Simulation summary

When the reaction Ru(chd)(CO)3 → C9H7O3Ru* + H* (by C-H scission; Ru(chd)(CO)3 = tricarbonyl(1,3-cyclohexadiene)ruthenium) on bare W(110) (1.13 nm² cell) is calculated with r2SCAN+rVV10, the C–H separation at the saddle point for the bond that breaks is 1.71 Å and the lower bound on the saddle-point imaginary frequency is 673 cm^-1.